Simulation summary

HSE06 on r2SCAN geometries run on low-density a-InGaZnO4 model with ρ = 5.53 g·cm⁻³, In atom (neighbours O at 2.09, 2.10, 2.13, 2.19 and 2.21 Å; H at 2.23 Å; nearest metal Ga at 2.95 Å; 2.23 Å from the defect) at an O vacancy holding two H (charge +1; as two H on metals; the missing O was bonded to 2 In, 1 Ga and 1 Zn; nearest metals Ga at 1.7 Å, Zn at 2.0 Å, In at 2.6 Å, In at 2.9 Å and Ga at 3.1 Å) (remark: a learned potential made the glass; the structure isn't a minimum in HSE06; this method's Ga and In couplings were 30 to 70% too small in two measured radicals; the isotropic part lacks core polarization; this form is never the stable one in HSE06) finished: isotropic ¹¹⁵In hyperfine coupling = -43.1 MHz, principal ¹¹⁵In hyperfine value (smallest in size) = -30.1 MHz, principal ¹¹⁵In hyperfine value (middle in size) = -46.2 MHz, principal ¹¹⁵In hyperfine value (largest in size) = -53.0 MHz